NbMnFeAl intermetallic (F-43m, #216), neutral Al-on-Fe antisite defect (Al_Fe), supercell size: 32 atoms, reference: pure elements; optB86b-vdW (remark: doubtful: it includes the strain energy of another functional's geometry); formation energy E_f: 0.86 eV
Ni2SeS3, neutral Se vacancy in a sheet, 36-atom cell, from the pure elements; HSE06; formation energy E_f: 0.57 eV
LiLuNiSn intermetallic (F-43m, #216), neutral vacant Li site (Va_Li), supercell size: 32 atoms, reference: pure elements; r²SCAN; formation energy E_f: 0.16 eV
RaB2PbO6 (R-3), neutral Cu interstitial, 30-atom cell, from the pure elements; r²SCAN; formation energy E_f: 1.54 eV
α-cristobalite GeO2 (P41212), neutral Ge vacancy, 24-atom cell, O-rich; r2SCAN+D3(BJ); formation energy E_f: 6.58 eV
In2AlP2As (Cm), neutral P vacancy (site 3 of 4), 36-atom cell, from the pure elements; MACE-MPA-0 (machine-learned potential); formation energy E_f: 2.17 eV
CsPS3 (Immm, #71), neutral vacant Cs site (Va_Cs), supercell size: 40 atoms, reference: pure elements; PBEsol; formation energy E_f: 4.12 eV
KAuSe2 (P4/mbm), neutral Au vacancy, 32-atom cell, from the pure elements; r²SCAN; formation energy E_f: 1.82 eV